DFT results

| Compound | Space group | Functional | Real permittivity ε′ at 633 nm | Optical dielectric constant (imaginary part, 633 nm) |
|---|---|---|---|---|
| Sr4Sn2Bi5 | No. 10 | r2SCAN+rVV10 | -6.6 | 13 |
| HfPtZn2 | No. 216 | r2SCAN | -5.2 | 16 |